Calculated properties

Q: What does r2SCAN + T-matrix give for a substitutional lanthanum impurity at the boron site (LaB) in zinc blende boron nitride (neutral charge state) (remark: not checked against measurements)?
A: The resonant phonon-scattering frequency is 4.6 THz.

Q: What does HISS + transition-state theory with r2SCAN prefactors give for hydrogen interstitial defect in a-Ga-Zn-O, Ga/Zn = 1/5 (number of atoms: 150, sample index: 5) (remark: a learned potential made the glass; the activation energy is too high, to judge by measurements)?
A: The activation energy of the defect's diffusivity (charge +1, 100 to 400 °C) is 1.38 eV and the log10 of the diffusivity's Arrhenius prefactor in cm²/s (charge +1, 100 to 400 °C) is -0.1.

Q: What does r2SCAN+rVV10 give for polar orthorhombic (Pca21) Hf0.5Zr0.5O2 with Te on 12.5% of the cation sites (stress-free, one quasi-random Hf14Zr14Te4O64 cell)?
A: The volume per cation site is 34.14 Å³ and the mean polar displacement of the anions from their fluorite sites is 0.267 Å.

Task: estimate the r2SCAN+rVV10//rev-vdW-DF2 result for SiH2F(ads) → SiH2(ads) + F(ads) on Si-terminated Mo5Si3(110) (remark: the same calculation in rev-vdW-DF2 missed its lab check).
Answer: activation barrier from the adsorbed reactant 1.22 eV

Task: estimate the PBEsol ΔSCF on r2SCAN+rVV10 geometries result for a C atom (in C2H4O; bonded to H, O and C, and to O of the surface) of reacted MeCHO (inserted into a surface Si-O bond) on dried non-crystalline SiO2 with strained, surface-exposed Si and free OH at an areal density of 1.4 nm⁻² (adsorbed at an areal density of 0.69/nm²) (remark: its lab check passed, but had no case like this; one small patch, and a learned potential made the glass; the surface is metastable, as it has a lower form; other products may be lower).
Answer: core-level C 1s binding energy (from the vacuum level of the adsorbate-free surface, calibrated to one measured line) 293.85 eV

Q: What does r2SCAN give for an O atom (neighbours Ga at 1.96 Å (which has 4 O), Zn at 2.01 Å (4 O), In at 2.05 Å (4 O); 1.81 Å from the defect) at an O vacancy (charge +2; the missing O was bonded to 3 In and 1 Ga; nearest metals Ga at 1.6 Å, In at 2.1 Å, In at 2.5 Å, In at 2.8 Å and In at 3.3 Å) in amorphous indium gallium zinc oxide with an atomic ratio of In:Ga:Zn = 4:1:1 (remark: not checked against measurements; a learned potential made the glass; without the cell's charged background, about 0.2 eV higher per unit of positive charge; with the core hole its sign may differ)?
A: The initial-state O 1s binding-energy shift (relative to its element's mean in the defect-free film) is 0.38 eV and the initial-state O 1s binding-energy shift (relative to the same atom without the defect) is 0.46 eV.

Task: estimate the HSE06-D3(BJ)//r2SCAN+rVV10 result for the reaction Zr(acac)2* + F* + Hacac(g) → Zr(acac)3* + HF(g) at a top Zr atom (originally bonded to 6 F) on β-ZrF4(-111) (1.80 nm² cell) (remark: not checked against measurements).
Answer: reaction energy of the ligand's uptake 0.06 eV

Task: estimate the harmonic transition-state theory on rev-vdW-DF2 result for the reaction Rh(acac)3* → Rh(CH3C(O)CHC(CH2)O)(acac)2* + H* on Rh(111) precovered with 5.1 O per nm² (1.57 nm² cell, acac: acetylacetonate) (remark: this method missed its lab check on clean surfaces' barriers; any barrier to entering the layer is left out; may be too fast, as any rise to the separated fragments isn't counted).
Answer: log10 of the reaction probability per collision from the gas (300 °C, if the layer doesn't block it) 0.0